First-principles data

At the r2SCAN level, orthorhombic Al11Ta4Ti9 in Cmmm shows a states at Fermi level with spin-orbit coupling of 0.53 per eV per atom and a cohesive energy with spin-orbit coupling of 4.98 eV/atom. At the r2SCAN level, tetragonal Ni9SbAs2 in P4/mmm shows a states at Fermi level with spin-orbit coupling of 0.84 per eV per atom. According to r2SCAN, tetragonal Re3Y2Si5 in P4/mnc has a states at Fermi level with spin-orbit coupling of 0.35 per eV per atom. According to r2SCAN, Ni9Ga2Sn in P4/mmm has a states at Fermi level with spin-orbit coupling of 0.59 per eV per atom. According to r2SCAN, tetragonal Al4Pt3MgCa2 in P-4m2 has a states at Fermi level with spin-orbit coupling of 0.46 per eV per atom and a cohesive energy with spin-orbit coupling of 4.43 eV/atom. According to r2SCAN, tetragonal Sn3Au4CaSr2 in P-4m2 has a states at Fermi level with spin-orbit coupling of 0.44 per eV per atom. At the r2SCAN level, orthorhombic AlAu2La in Pnma shows a states at Fermi level with spin-orbit coupling of 0.57 per eV per atom. According to r2SCAN, monoclinic Pd2Ni2ZrHf2Sb4 in Pm has a states at Fermi level with spin-orbit coupling of 0.24 per eV per atom. According to r2SCAN+rVV10, monoclinic W2CrTe2Se4 in Pc has a states at Fermi level with spin-orbit coupling of 0.06 per eV per atom. According to r2SCAN, orthorhombic Zn2Y7Te2 in Imm2 has a states at Fermi level with spin-orbit coupling of 0.68 per eV per atom. According to r2SCAN+rVV10, tetragonal Bi2GaLa in P4/mmm has a states at Fermi level with spin-orbit coupling of 0.60 per eV per atom. According to r2SCAN, tetragonal PtRuNb2 in P4/mmm has a states at Fermi level with spin-orbit coupling of 0.79 per eV per atom and a cohesive energy with spin-orbit coupling of 6.46 eV/atom. According to r2SCAN, tetragonal Pt4Pd3Co in I4/mmm has a states at Fermi level with spin-orbit coupling of 0.83 per eV per atom. At the r2SCAN level, hexagonal Sn2Ga3PtY3 in P-62m shows a states at Fermi level with spin-orbit coupling of 0.40 per eV per atom. At the r2SCAN level, tetragonal MnCr4Ta5 in P4/mmm shows a states at Fermi level with spin-orbit coupling of 0.64 per eV per atom and a cohesive energy with spin-orbit coupling of 5.45 eV/atom. At the r2SCAN level, tetragonal Pt3Ir in P4/nmm shows a states at Fermi level with spin-orbit coupling of 1.35 per eV per atom and a cohesive energy with spin-orbit coupling of 5.44 eV/atom.